Calculated properties

## BiSbS3, sheet
DFT-PBEsol results
ionization potential (IP): 5.91 eV

## InGa3Te2SeS, sheet
DFT-PBE results
remark: doubtful
ionization potential (IP): 5.36 eV